Task: estimate the PBEsol on HSE06 geometries result for a W dopant on a Zr site in monoclinic zirconia (charge +1, spin 1/2, about C1 symmetry, nucleus: Zr with 7 O at 2.05 to 2.27 Å, 3.44 Å from the atom with the most spin) (remark: not checked against measurements).
Answer: quadrupolar coupling constant of ⁹¹Zr -25.1 MHz